Formula; Space group; System; Functional; Result
CaP; P-6m2; -; optB86b-vdW; volume 23.7 Å³/atom
WOF3; Cmcm; +1.6% biaxial strain in the (100) plane; LAK; density of states within about 0.2 eV of the Fermi level 0.717 states/eV per atom